Computed values

Compound & Symmetry & System & Method & Remark & Result \\
\hline
MoP & P-6m2 & suspended (0001)-oriented film, 1.75 nm in thickness,, 11 atomic layers, Mo-terminated on both sides, ordered F adlayer of 5.5 atoms/nm² on the top surface & DFT (r2SCAN) & - & height of F above the film's highest atom 1.47 Å; shortest distance from adsorbed F to Mo 2.27 Å \\
NbAs & I41md & free-standing 0.59 nm thick (001) film, 4 atomic layers, unlike faces with the top one Nb-terminated, with 8.3 F atoms/nm² adsorbed in an ordered layer on the top face & DFT (r2SCAN) & magnetic here, unlike the bulk, perhaps spuriously & height of F above the film's highest atom 1.40 Å; shortest distance from adsorbed F to Nb 2.23 Å \\
Al3Sc & Pm-3m & suspended (111)-oriented film, 0.71 nm in thickness,, 3 atomic planes, ordered array of 3.5 F adatoms per nm² on the upper surface & DFT (r2SCAN) & - & height of F above the film's highest atom 1.28 Å; shortest distance from adsorbed F to Al 1.81 Å; shortest distance from adsorbed F to Sc 2.13 Å \\
NiAl & Pm-3m & suspended (111)-oriented film, 0.74 nm in thickness,, 9 atomic layers, Al-terminated on both sides, ordered F adlayer of 7.1 atoms/nm² on the top surface & DFT (r2SCAN) & - & height of F above the film's highest atom 1.64 Å; shortest distance from adsorbed F to Al 1.64 Å \\